Calculations on orthorhombic Al9NbTiW (No. 42) with r²SCAN yield a theoretical band gap E_g of 0.00 eV.

Calculations on tetragonal AgAl3Co2 (No. 123) with r²SCAN yield a ΔE_f of -0.38 eV/atom.

With r²SCAN, we obtain for tetragonal CGe2Sn3 (No. 119) (-1% axial strain in the [001] direction) an average transverse strain of 0.301 %.

With GGA-PBEsol, we obtain for cubic GaMgPd2 (No. 225) a minimum optical phonon frequency ω_min at the Γ point (imaginary modes negative) of 117.5 cm⁻¹, a dimensionless electron–phonon coupling λ_el-ph of 0.512 and an electron mean free path at 300 K of 11.18 nm.